Calculated properties

crystal & symmetry & method & result & lab value \\
\hline
Al$_{2}$Ge$_{2}$O$_{7}$ & C2/c, no. 15 & HSE06 & calculated band gap 5.62 eV & - \\
MnS & R-3m & r2SCAN+rVV10 & density 3.45 g/cm³; cohesive energy 4.29 eV/atom & MnS (Fm-3m): density = 4 g/cm³, cohesive energy = 773.7 kJ/mol (298 K) \\
PtFeSi$_{2}$ & Pmn2$_{1}$, no. 31 & r²SCAN & shear modulus 94 GPa; Young's modulus 238 GPa & - \\
PdCoSe$_{2}$ & P4$_{2}$/mmc, no. 131 & PBEsol & net moment 0.00 μB per atom & - \\
TaTiCuO$_{5}$ & P2$_{1}$, no. 4 & r²SCAN & volume 13.7 Å³ per atom & - \\
TaCo$_{7}$O$_{12}$ & R3, no. 146 & r2SCAN+U & density 6.60 g/cm³ & - \\
NaCl-type MgPo(100) slab & - & r²SCAN & ionization potential 4.89 eV & - \\
ZrV2S5 & C2/m & r2SCAN+rVV10 & net moment 0.00 μB per atom & - \\